Calculated properties

With r2SCAN+rVV10, we obtain for an m-ZrO2 (-111) slab in vacuum (P21/c, 6 cation layers) (2 H2O per face per 44 Å² cell, with 2 Gd substituting Zr and 1 O vacancy in the same cell, dopants in the first cation layer) (remark: not checked against measurements) an energy of solution of bixbyite Gd2O3 with formation of monoclinic ZrO2 of -0.236 eV per Gd.